hafnium germanate (I4<sub>1</sub>/amd) by PBEsol => conduction-band effective mass 0.45 m0